Computed values

Zn$_{6}$Se$_{2}$Te$_{3}$S (P1) was studied in GGA-PBEsol, where its hole effective mass (harmonic mean over directions) equals 0.211 m_0, its G$_{VRH}$ equals 26.89 GPa, its VRH-averaged elastic modulus E equals 69.90 GPa, its Γ-point frequency of the computational cell's topmost phonon branch equals 284.5 cm-1, its mixing energy relative to Zn$_{3}$SeTe$_{2}$ and Zn$_{3}$SeS$_{2}$ in the Cc structure equals 18.19 meV per atom and its ν (Hill average) equals 0.300.